{"compound": "Nb1 Se8 W3", "space_group": "Pmm2", "system": "chlorine atom occupying a selenium lattice site (ClSe) (site 2 of 4), 1 of 16 replaced", "method": "r²SCAN+D3(BJ)", "substitutional energy [eV]": 0.49}
{"compound": "Mn1 Ni2 W1", "space_group": "I4/mmm", "method": "GGA-PBEsol", "bulk modulus [GPa]": 256}
{"compound": "Ba1 La2 O5 Pd1", "space_group": "P4/mbm", "system": "indium atom occupying a palladium lattice site (InPd), 1 of 4 replaced", "method": "r²SCAN", "total spin moment ms of the cell [Bohr magnetons]": 1, "maximum spin magnetic moment on a single atom [Bohr magnetons]": 0.674}
{"compound": "Pb4SnSSe4", "space_group": "I4/m", "system": "(100) surface, 9.5 Å film", "method": "r²SCAN", "average nearest-neighbor distance [Å]": 2.803, "slab thickness between the outermost nuclei [Å]": 8.571, "shortest nearest-neighbor distance [Å]": 2.767}
{"compound": "In4 Ni3(001)", "space_group": "C2/m", "system": "14.7-Å-thick slab", "method": "MACE-MPA-0 (machine-learned potential)", "surface energy σ [J m-2]": 0.89}
{"compound": "As1 Bi1 Hg1", "system": "(11-20)-oriented film, roughly 8 Å in thickness, outermost Hg sites occupied by Cd", "method": "GGA-PBEsol", "ionization potential (IP) [eV]": 4.13}
{"compound": "Na2 O3 Ti1(001)", "space_group": "C2/c", "system": "10.0-Å-thick slab", "method": "HSE", "computed lowest direct bandgap [eV]": 4.768}
{"compound": "Co1 Nb2", "space_group": "I4/mcm", "method": "HSE", "computed band gap [eV]": 0.00}
{"compound": "Ca1 Ge2 O9 Sn2", "space_group": "C2", "method": "PBEsol+D3(BJ)", "remark": "doubtful: it includes the strain energy of another functional's geometry", "mixing energy relative to CaGe₄O₉ and CaSn₄O₉ in the C2 structure [meV per atom]": 36.36}
{"compound": "gadolinium digermanate (Gd₂Ge₂O₇)", "space_group": "P1", "system": "neutral gadolinium monovacancy (VGd) (site 2 of 4), 44-atom supercell", "method": "GGA-PBEsol", "remark": "doubtful", "avg. 1NN radial relaxation around the defect (+ outward, − inward) [Å]": 0.150, "largest atomic shift in the host crystal [Å]": 0.608}
{"compound": "Ba3Ti2PbO9", "space_group": "Amm2", "system": "neutral Pb interstitial, 30-atom cell", "method": "HSE", "remark": "doubtful", "total spin moment ms of the cell [Bohr magnetons]": 0.500, "maximum spin magnetic moment on a single atom [Bohr magnetons]": 0.078}
{"compound": "Ge1 Si1 Sn1", "space_group": "I-4m2", "system": "neutral silicon monovacancy (VSi) (next to 4 Ge), 30-atom supercell", "method": "r²SCAN", "avg. 1NN radial relaxation around the defect (+ outward, − inward) [Å]": -0.269, "largest atomic shift in the host crystal [Å]": 0.309}